First-principles data

Q: What does HSE give for UOI₄ (#87)?
A: The calculated Eg^dir is 1.52 eV.

Q: What does GGA-PBE give for LaPt₂BeSi (#129)?
A: The calculated energy gap is 0.00 eV.

Q: What does r²SCAN give for AlTi3N5 (Cm)?
A: The net spin moment is 0.00 μ_B/atom.

Task: estimate the r²SCAN+U result for Mn₄VO₅ (#12).
Answer: calculated energy gap 1.30 eV

Task: estimate the GGA-PBE result for MnFeGa (#164).
Answer: calculated density 8.11 g/cm^3, energy relative to competing phases 38 meV atom⁻¹, cohesive energy Ec 3.90 eV atom⁻¹ and N(EF) 0.61 per eV per atom

Task: estimate the HSEsol result for BaHgOTe (#186).
Answer: calculated Eg^dir 1.51 eV, calculated band gap with SOC 1.23 eV, calculated density 7.29 g/cm^3 and energy relative to competing phases 93 meV atom⁻¹

Q: What does r²SCAN+U give for Mn₂F₅ (#85)?
A: The calculated density is 3.63 g/cm^3 and the energy relative to competing phases is 85 meV atom⁻¹.
In experiments on Mn2F5 (phase not stated), the density is 3.86 g/cm³ (powder, directly measured, not X-ray).

Task: estimate the r²SCAN+U result for K₃CoF₆ (potassium hexafluorocobaltate(III)) (#2).
Answer: net spin moment 0.00 μ_B/atom

Task: estimate the GGA-PBE result for Gd₂Y₄O₉ (#12).
Answer: heat of formation -3.49 eV atom⁻¹

Task: estimate the GGA-PBE result for TiIrSn (#216).
Answer: energy advantage of parallel spin alignment over the best alternative arrangement 0.0 meV per magnetic atom

Task: estimate the r²SCAN result for Pt₃B (#74).
Answer: shear elastic modulus 37 GPa and Young's modulus (Y) 103 GPa

Q: What does r²SCAN give for NaTa₂W₃H₅ (#123)?
A: The volume per atom is 10.7 Å³/atom.

Q: What does r²SCAN+rVV10 give for LiHSO₄ (lithium hydrogen sulfate) (#1)?
A: The heat of formation is -1.64 eV atom⁻¹.
When LiHSO4 (P21/c) is measured, the formation enthalpy is -1143 kJ/mol.

Q: What does r²SCAN+rVV10 give for SrIBr (strontium bromide iodide) (#156)?
A: The calculated density is 4.01 g/cm^3, the energy relative to competing phases is 41 meV atom⁻¹ and the cohesive energy Ec is 3.77 eV atom⁻¹.

Q: What does r²SCAN+U give for Pb₂TiTcO₆ (#38)?
A: The volume per atom is 12.6 Å³/atom.

Q: What does HSE give for Si₂O₃ClF (#1)?
A: The calculated Eg^dir is 7.59 eV.